DFT results

Cu2MgSiTe4 (space group I-42m, No. 121) / r²SCAN+rVV10 with independent particles and HSE06's gap / spread in the absorption edge across light polarizations 0.00 eV / high-frequency dielectric constant ε_∞ in the independent-particle approximation 8.64 / maximum theoretical power conversion efficiency (PCE) of a solar absorber layer 500 nm thick 26.1 % / absorption coefficient at 589 nm 6.98 per μm